Simulation summary

formula; space group; case; theory; remark; result
α-cristobalite GeO2; P41212; (001) surface, 7.2 Å film; PBE+D3; -; surface formation energy 1.49 J/m2
MgCdZnHgTe4; Aem2; -; DFT-LDA; doubtful: it includes the strain energy of another functional's geometry; alloy formation enthalpy from the Pmm2 parent compounds MgCdHg2Te4 and MgCdZn2Te4 -2.592 meV per atom
ordered GaSe0.5S0.5; -; neutral S antisite on the Se site (S_Se) in a sheet, 48-atom cell; hybrid DFT (HSE06); -; "calculated maximum bandgap in the neighbourhood of the Fermi energy 2.571 eV; calculated E_gap (HOMO-LUMO) 2.571 eV"
C54 TiSi2; Fddd; neutral Si vacancy, under -3% of biaxial strain in the (010) plane, 36-atom cell; DFT (PBE); -; "mean outward displacement of first-shell atoms from the defect site -0.035 Å; largest atomic shift in the host crystal 0.127 Å"